DFT results

[r2SCAN+U (on a learned potential's structures, which DFT didn't relax again where its forces were small, with any size correction from that potential's own relaxations)] double perovskite Ba2NiMoO6: migration barrier for O by vacancies along the easiest path = 1.48 eV
[r2SCAN+U (on a learned potential's structures, which DFT didn't relax again where its forces were small, with any size correction from that potential's own relaxations)] crednerite CuMnO2, ion: O, by: vacancy, directions: 1 (remark: here with no correction for the supercell's size): migration barrier for O by vacancies along the easiest path = 0.87 eV
[r2SCAN (on a learned potential's structures, which DFT didn't relax again where its forces were small, with any size correction from that potential's own relaxations)] Gd3InO6 (space group R-3) (remark: here with no correction for the supercell's size): migration barrier for O by vacancies along the easiest path = 0.76 eV
[r2SCAN+U+rVV10 (on a learned potential's structures, which DFT didn't relax again where its forces were small, with any size correction from that potential's own relaxations)] Ga2MoO6 (space group P4_2/mnm): migration barrier for O by vacancies along the easiest path = 1.08 eV